First-principles data

Ba2SnS5 (P2_1/c) by r2SCAN+rVV10 => effective mass of conduction electrons along a direction inclined 18° to the reciprocal lattice vector a* 0.97 m_e, effective mass of electrons along the crystallographic b axis 1.2 m_e, electron m* at 18° relative to the c axis 1.8 m_e
Ag6TaNbTe8 (P-4m2) by r2SCAN+rVV10 => ab-plane effective electron mass 1.2 m_e, electron effective mass along the c axis 1.2 m_e
W2MoTe4Se2 (P3m1) by r2SCAN+rVV10 => ab-plane effective electron mass 0.31 m_e
tetradymite (Bi14Te13S8) by r2SCAN+rVV10 => ab-plane effective electron mass 0.12 m_e, electron effective mass along the c axis 0.36 m_e
C14H8Cu2N14 (P2_1/c) by r2SCAN+rVV10 => me* at 21° from the ab-plane normal 12 m_e
Rb2MnP2S6 (P2_1/c) by r2SCAN+rVV10 => effective mass of electrons along the crystallographic b axis 4.8 m_e, electron m* at 13° relative to the c axis 6.7 m_e, effective mass of conduction electrons along a direction inclined 13° to the reciprocal lattice vector a* 12 m_e
OsC6N4H8Cl4 (P-1) by r2SCAN+rVV10 => electron mass 2° off the [101] direction 2.0 m_e, electron mass 10° off the [110] direction 42 m_e
Rb2SrNpO4 (P2/m) by DFT (r2SCAN) => effective mass of electrons along the crystallographic b axis 5.7 m_e